Calculations on an ordered substitutional alloy with Pb occupying 1/16 of the Si sites in Si [No. 227] (Si₁₅Pb (F-43m), uncharged cell, pure shear stress on (111) along [11-2], other stresses zero) with DFT (r2SCAN) yield a bond distance r_Si–Pb (bond with the largest elongation, shear strain 0%) of 2.542 Å, a bond distance r_Si–Pb (bond with the largest elongation, shear strain 1.4%) of 2.543 Å, a bond distance r_Si–Pb (bond with the largest elongation, shear strain 3.5%) of 2.543 Å, a bond distance r_Si–Pb (bond with the largest elongation, shear strain 7%) of 2.548 Å, a bond distance r_Si–Pb (bond with the largest elongation, shear strain 10.5%) of 2.556 Å and a bond distance r_Si–Pb (bond with the largest elongation, shear strain 14%) of 2.565 Å.